First-principles data

isolated slab with 8 metal-atom layers built from bulk P42/nmc ZrO2 in the (100) orientation, indices defined for lattice constants 3.6, 3.6, 5.2 Å, nothing adsorbed by r2SCAN+rVV10 (remark: not checked against measurements; the film left that phase as it relaxed, and what it became depends on the search) -> spacing between cation layers 1 and 2 (counted from the surface, mean of both faces) 1.169 Å, spacing between cation layers 2 and 3 (counted from the surface, mean of both faces) 2.474 Å, spacing between cation layers 3 and 4 (counted from the surface, mean of both faces) 1.331 Å, spacing between cation layers 4 and 5 (counted from the surface, mean of both faces) 2.352 Å